{"compound": "In2TaVO8", "space_group": "Amm2", "method": "revPBE", "heat of formation [eV/atom]": -2.12}
{"compound": "Ag1 Lu1 Os1 Y1", "space_group": "F4̄3m", "method": "DFT (PBEsol)", "volume per atom [Å3/atom]": 19.9}